Calculated properties

With LDA, we obtain for the (010) surface of Pb4O2SBr2 (C2/m) (8.1 Å film) an ionization energy of 5.22 eV. With r2SCAN, we obtain for Ti<sub>Nb</sub> in Nb<sub>2</sub>Ru<sub>6</sub>B (Fm-3m) (1 out of 8) (remark: doubtful: the average over energy may be far from the value at the Fermi level itself, and can even change the other way) a density of states within about 0.4 eV of the Fermi level of 0.702 states/eV per atom. Calculations on the (001) surface of CuSn<sub>2</sub> (Pnma) (t<sub>film</sub> = 17.6 Å) with r2SCAN yield a density of states within about 0.2 eV of the Fermi level of 0.374 states/eV per atom. Calculations on Sb<sub>13</sub>PSe<sub>14</sub>Te<sub>7</sub> (R3) with LDA yield a calculated widest gap near the Fermi level of 0.324 eV and a calculated gap between filled and empty levels of 0.324 eV. With SCAN+rVV10, we obtain for Bi substituting for Te (next to 4 Ag and 2 Sb) in Ag3SbTe4 (C2/m) (1 in 12) (remark: doubtful: it includes the strain energy of another functional's geometry) a substitution energy of 0.41 eV. Calculations on SrCaRuH6 (F-43m) with r2SCANh yield a volume of 11.2 Å³/atom. Calculations on Ag<sub>Rh</sub> (14-fold site) in Y<sub>2</sub>Rh<sub>5</sub>As<sub>2</sub> (P4/mmm) (1 out of 20) with N12 yield a density of states within about 0.4 eV of the Fermi level of 0.493 states/eV per atom. Calculations on the (100) surface of Zr4RhGe (I422) (13.1 Å film) with rev-vdW-DF2 yield a work function of 3.42 eV. With mBEEF, we obtain for Mo2W2Pd7Pt (Pmm2) a density of states within about 0.4 eV of the Fermi level of 0.582 states/eV per atom. Calculations on Zn substituting for Sn (site 3 of 3) in Mg6Sn5Bi (C2/m) (1 in 10) with r2SCAN yield a substitution energy of 0.12 eV. Calculations on S<sub>I</sub> in CsH<sub>2</sub>I (Pmmn) (1 out of 8) with WC (remark: doubtful: it includes the strain energy of another functional's geometry) yield a substitution energy of 2.81 eV. Calculations on Se substituting for Te in SrAg2Te2 (I4/mmm) (1 in 18) with HISS+SOC yield a calculated widest gap near the Fermi level of 1.523 eV and a calculated gap between filled and empty levels of 1.523 eV. Calculations on Pt<sub>Nb</sub><sup>0</sup> (site 2 of 2) in a sheet of PtSnNb<sub>2</sub>S<sub>8</sub> (cell size N<sub>atoms</sub> = 36) with mBEEF yield a work function of 6.04 eV. With HSE06+BSE, we obtain for Sr<sub>2</sub>GeO<sub>4</sub> (I4/mmm) a refractive index at 589 nm with excitons of 2.035. With r2SCAN, we obtain for Sn<sub>Ga</sub> in InGa<sub>2</sub> (Fd-3m) (1 out of 16) (remark: doubtful) a substitution energy of 0.03 eV. With PBEsol, we obtain for AgSbSe<sub>3</sub> (C2/m) a lowest optical phonon at the zone centre (negative if imaginary) of 41.79 cm⁻¹. With r2SCAN, we obtain for the (110) surface of TaRuFeAl (F-43m) (t<sub>film</sub> = 8.5 Å) a net moment of 0.19 μB/atom. With r2SCAN, we obtain for He<sub>i</sub><sup>0</sup> in K<sub>3</sub>CaHP<sub>2</sub>O<sub>8</sub> (C2/m) (30-atom host supercell, chemical potentials taken from the elemental phases) a defect formation energy of 0.34 eV. With PET-MAD-S 1.6 (machine-learned potential), we obtain for YScCu<sub>2</sub>Ga<sub>2</sub> (P-3m1) an elastic constant C44 of 42.88 GPa, a Poisson's ratio (Hill average) of 0.251, a longitudinal speed of sound in a polycrystal of 4.952 km/s, a transverse speed of sound in a polycrystal of 2.854 km/s and an elastic Debye temperature of 361.6 K. With rev-vdW-DF2, we obtain for AlGa<sub>3</sub>Te<sub>10</sub> (Cm) (remark: doubtful) a mean electron mass of 0.32 m_e. Calculations on the (11-20) surface of MgCdHg<sub>2</sub>Te<sub>4</sub> (R3m) (t<sub>film</sub> = 6.9 Å) with HSE12 yield a calculated band gap of 2.15 eV. With PBEsol, we obtain for Hf<sub>3</sub>TiSe<sub>8</sub> (P1) a calculated band gap of 0.29 eV. With HSE06, we obtain for P<sub>Se</sub> (3-fold site) in Bi<sub>2</sub>Se<sub>3</sub>O<sub>10</sub> (C2/c) (1 out of 6) a calculated widest gap near the Fermi level of 2.319 eV, a calculated gap between filled and empty levels of 2.319 eV, a net spin moment of the cell of 1 μB and a largest spin moment on one atom of 0.192 μB. With HSE06, we obtain for MgZn2SSe2 (P3m1) an energy of formation of -1.05 eV/atom. Calculations on ZrIrNiAl (F-43m) with PBEsol yield an energy of formation of -0.76 eV/atom. Calculations on W<sub>3</sub>O<sub>8</sub> (P2/c) with optB88-vdW yield a density of states within about 0.4 eV of the Fermi level of 0.425 states/eV per atom. With rMS-RPBEl, we obtain for TaWMo<sub>2</sub> (Immm) a density of states within about 0.2 eV of the Fermi level of 0.407 states/eV per atom and a mean Fermi velocity of 7.723 10⁵ m/s. Calculations on the (100) surface of ZrNb<sub>2</sub>N (P4/nmm) (t<sub>film</sub> = 9.8 Å) with r2SCAN+SOC yield a work function of 3.39 eV. Calculations on the (010) surface of RbH<sub>2</sub>OF (Pnma) (t<sub>film</sub> = 4.1 Å) with vdW-DF3-opt2 (remark: doubtful: it includes the strain energy of another functional's geometry) yield a surface energy of 0.31 J/m2. With optB88-vdW, we obtain for TaSiC<sub>2</sub> (Cm) a density of states within about 0.4 eV of the Fermi level of 0.321 states/eV per atom. With PBEsol, we obtain for Mg<sub>2</sub>Hg<sub>3</sub>Te<sub>3</sub>SSe (C222<sub>1</sub>) a volume of 30.6 Å³/atom. Calculations on CaPdAl<sub>2</sub>Si (Fmm2) with r2SCAN yield a lattice constant a of 5.723 Å, a lattice constant b of 5.728 Å, a lattice constant c of 11.28 Å, a density of 4.105 g/cm³, a mean distance to the nearest neighbour of 2.618 Å and a mean distance from Si to its 5 nearest neighbours of 2.592 Å.